Within HSE12, the (100) surface plane of YTaAl (P4/nmm, #129) (4.1-Å-thick slab) is found to have a work function φ of 3.33 eV.
The (100) surface of Rb2HgGeSe4 (I-4) (11.6 Å film) was studied in N12-SX, where its computed band gap equals 2.20 eV.
Zr2Ir6B (Fm-3m, #225) was studied in HSE06 hybrid DFT, where its formation energy from the elements equals -1.01 eV per atom.
CdInPS (R3m, #160) was studied in optB88-vdW, where its computed largest E_g near the Fermi energy equals 0.585 eV and its computed E_LUMO − E_HOMO equals 0.585 eV.
Within MS2, the (110) surface plane of rock salt SrS (Fm-3m, #225) (10.6-Å-thick slab) (remark: doubtful: it includes the strain energy of another functional's geometry) is found to have a surface energy of 0.92 J m⁻².
The (110) surface plane of InGa2Sb3 (Cmc2_1, #36) (13.0-Å-thick slab) was studied in HISS+SOC, where its computed band gap equals 1.23 eV.
Within HSE06 hybrid DFT, neutral interstitial sodium in FrNa2P (Pmmn, #59) (cell size N_atoms = 32) is found to have a computed largest E_g near the Fermi energy of 0.284 eV and a computed E_LUMO − E_HOMO of 0.000 eV.
The (010) surface of Sc4AsTe4 (C2/m) (6.0 Å film) was studied in DFT (PBEsol), where its computed band gap equals 0.00 eV.
CuCd2GaTe3S (Cm) was studied in PET-OMat-S (machine-learned potential), where its bulk modulus B equals 44 GPa.
The (100) surface plane of Mn5Ge (Cmmm, #65) (3.7-Å-thick slab) was studied in optB86b-vdW+SOC (remark: doubtful), where its N(E) within ~0.2 eV of E_F equals 1.093 states/eV per atom, its highest spin moment of any atom equals 2.822 μB and its maximum absolute local orbital moment equals 0.017 μB.
Within HISS, the (10-10) surface plane of Sr6SiSn2 (P-62m, #189) (14.9-Å-thick slab) is found to have a computed band gap of 0.00 eV.
Cd9Al2Zn13O24 (P3) (far pair) was studied in r2SCAN meta-GGA (remark: doubtful: the reference from which the result counts may be unsound), where its binding energy E_b of the defect pair (negative for attraction) equals 1.151 eV.
Sulfur-site chlorine (site 5 of 6) in Cd2Hg3ZnS6 (P3m1, #156) (1/24 substitution) was studied in r2SCAN+D4, where its substitution energy equals 0.25 eV.
Within r2SCAN+D3(BJ), Mg6RhAg (I4/mmm, #139) is found to have a N(E) within ~0.4 eV of E_F of 0.328 states/eV per atom.
Within HSE06 hybrid DFT, the (100) surface plane of NaLiSeO4 (I-4, #82) (7.9-Å-thick slab) is found to have an ionization potential of 8.72 eV.
SrHfPd2 (P4/mmm, #123) was studied in optB88-vdW, where its N(E) within ~0.2 eV of E_F equals 0.604 states/eV per atom and its average v_F equals 4.401 10⁵ m/s.
Yttrium-site hafnium (8-fold site) in Y3SbO7 (Cmcm, #63) (1/12 substitution) was studied in DFT (PBEsol), where its highest spin moment of any atom equals 0.166 μB.
Within HSE06 hybrid DFT, the (100) surface plane of V8Cr (I4/mmm, #139) (17.7-Å-thick slab) is found to have a computed band gap of 0.00 eV.
The (110) surface plane of Hf5RuRh4 (P4/mmm, #123) (7.0-Å-thick slab) was studied in PET-MAD-S 1.6 (machine-learned potential), where its surface energy equals 1.88 J m⁻².
The (100) surface plane of Rb2KTcO4 (I-4, #82) (15.8-Å-thick slab) was studied in WC (remark: doubtful: it includes the strain energy of another functional's geometry), where its surface energy equals 0.31 J m⁻².
Within DFT (PBEsol), BaSiGe (P2/c, #13) is found to have a N(E) within ~0.4 eV of E_F of 0.282 states/eV per atom.
A (110) film of GaGe2Bi (thickness ≈ 8 Å, Sn substituted for the outermost Bi) was studied in DFT-LDA, where its work function φ equals 4.33 eV.
Within r2SCAN meta-GGA, the (100) surface plane of TiRhPtAu (I-4m2, #119) (11.9-Å-thick slab) is found to have a surface energy of 2.15 J m⁻².
Within DFT-LDA, a sheet of VTeSe4 (P-1, #2) (1 layer thick) (remark: doubtful: the gap is so narrow that the bands may be crossed or inverted) is found to have a computed band gap of 0.13 eV.
Within r2SCAN-L, Au substituting for Zn in BaIrNiZn (R3m) (1 in 8) (remark: doubtful: it includes the strain energy of another functional's geometry) is found to have a substitution energy of 0.30 eV.
NiPdIr4Si4 (C2/m, #12) was studied in DFT (PBEsol), where its volume equals 13.8 Å³/atom.
Zr2Ta2MoC5 (C2/m, #12) was studied in optB88-vdW, where its N(E) within ~0.4 eV of E_F equals 0.294 states/eV per atom.
The (001) surface plane of Y3Zn2Si4 (C2/m, #12) (15.7-Å-thick slab) was studied in r2SCAN+D3(BJ), where its work function φ equals 4.30 eV.
Within optB88-vdW, the (11-20) surface of Co2PtNiCu4 (P3m1) (6.4 Å film) (remark: doubtful: it includes the strain energy of another functional's geometry) is found to have a surface energy of 2.22 J m⁻².
Within HISS, magnesium-site zinc (site 5 of 5) in Mg15Y (P-6m2, #187) (1/30 substitution) is found to have a N(E) within ~0.4 eV of E_F of 0.376 states/eV per atom.
Within DFT-LDA, CaMn2Bi2 (P-3m1, #164) is found to have a computed E_LUMO − E_HOMO of 0.150 eV.
Within CAM-B3LYP, ZnTe (F-43m) is found to have a computed largest E_g near the Fermi energy of 4.794 eV and a computed E_LUMO − E_HOMO of 4.794 eV. In the lab, it shows a band gap of 2.26 eV (cubic, 300 K).